According to r2SCAN+SOC, Ge2Si3 in R-3m has an electron effective mass of 0.26 m_0.

According to GLLB-SC, SSeTe2Zn4 in Pm, No. 6 has an electron effective mass of 0.12 m_0.

According to DFT (PBEsol), HfSnO$_{4}$ in P2$_{1}$2$_{1}$2 has an electron effective mass of 0.37 m_0.

At the DFT (PBE) level, hafnium orthosilicate in F$\bar{4}$3m shows an electron effective mass of 0.64 m_0.

According to DFT (PBEsol), In$_{3}$GaP$_{4}$ in Amm2 (+1.5% biaxial strain in the (001) plane) has an electron effective mass of 0.05 m_0.

According to DFT (PBE), Ba$_{2}$SrZr$_{3}$O$_{9}$ in Cmmm has an electron effective mass of 0.48 m_0.

At the DFT-LDA level, B3 aluminium phosphide (-1.6% biaxial strain in the (001) plane) shows an electron effective mass of 0.33 m_0.

According to PBE+rVV10L, GaAlB$_{2}$As$_{4}$ in Pmm2 (remark: doubtful) has an electron effective mass of 0.32 m_0.

At the DFT (PBEsol) level, K$_{2}$S$_{2}$O$_{4}$ClF in Pm (-1% uniaxial strain along [100]) (remark: doubtful) shows an electron effective mass of 0.46 m_0.

At the r2SCAN meta-GGA level, high tridymite (silicon dioxide) shows an electron effective mass of 0.60 m_0. In the lab, SiO2 (amorphous) shows an electron mass of 0.5 m_e (film, tunnelling effective mass, thermally grown thin oxide, Fowler-Nordheim tunnelling).

According to DFT (PBEsol), Al4As3Sb in Cm has an electron effective mass of 0.12 m_0.

According to r2SCAN meta-GGA, hexagonal tungstic oxide in P6/mmm has an electron effective mass of 0.28 m_0. Experiment gives WO3 (P21/c) an electron mass of 0.9 m_e (298 K, approximate value).